[DFT (PBEsol)] Ta2CdC in P63/mmc: computed Eg = 0.00 eV
[DD-PBE0] NaLiTa2S4 in P-3m1, -1% biaxial strain in the (0001) plane: computed Eg = 1.03 eV
[HSE06 hybrid DFT] Cs2LiInF6 in P-3m1: computed Eg = 7.73 eV
[HISS] ZnIn2Se4 in P-42m, (001) plane strained biaxially by -2%: computed Eg = 2.34 eV; vs experiment: unstrained ZnIn2Se4 (defect chalcopyrite, I-4): band gap = 1.82 eV (298 K)